First-principles data

compound, symmetry, system, theory, remark, result
W3CrTa4N4, I4mm, biaxially strained by -1.5% in the (001) plane, v2-sregTM, -, mean density of states in a window of roughly ±0.4 eV centred on EF 0.282 states/eV per atom
Pt4WMoSi6, Pm, -, LDA, -, mean density of states in a window of roughly ±0.4 eV centred on EF 0.222 states/eV per atom
CoVO4, P2/c, -, BLYP, -, mean density of states in a window of roughly ±0.4 eV centred on EF 0.339 states/eV per atom
C12H8Br2AuN4, P-1, -, LDA, "doubtful: a missing or small moment may come from starting with too little spin, or none", mean density of states in a window of roughly ±0.4 eV centred on EF 0.105 states/eV per atom
AgZrHf, P4/mmm, -, r²SCAN, -, mean density of states in a window of roughly ±0.4 eV centred on EF 0.539 states/eV per atom
FeCoPd4Ni5, Cm, -1.5% biaxial strain in the (001) plane, BEEF-vdW, -, mean density of states in a window of roughly ±0.4 eV centred on EF 1.070 states/eV per atom; electron spin polarization in an energy window around EF -61.73 %; highest spin moment of any atom 2.893 μB
4Hb-tantalum(IV) selenide, P63/mmc, uniaxial strain ∥ [11-20]: -2.4%, LDA, -, mean density of states in a window of roughly ±0.4 eV centred on EF 0.550 states/eV per atom
Al8Pt6Si, R-3, using the Pt6Ga8Si cell parameters, PBEsol, -, mean density of states in a window of roughly ±0.4 eV centred on EF 0.191 states/eV per atom